Computed values

Q: What does r2SCAN+rVV10 give for an Al atom (bonded to 3 Cl, and to O of the surface) of intact adsorbed AlCl3 on fluorinated m-HfO2(001) with 7.6 bridging F/nm² (coverage 0.95 per nm²) (remark: one of several forms of this termination; the surface is metastable, as it has a lower form)?
A: The shortest bond length Al-Cl is 2.09 Å, the longest bond length Al-Cl is 2.23 Å, the bond length Al-O (to the surface) is 1.77 Å and the height above the adsorbate-free surface's top heavy atom is 1.6 Å.